formula & method & formation energy [eV/atom] \\
\hline
cubic AgCs$_2$SbCl$_6$ & PBE & -1.33 \\